rev-vdW-DF2 gives Al₂GaLa₂Ge [P-6m2] a volume of 24.1 Å³/atom.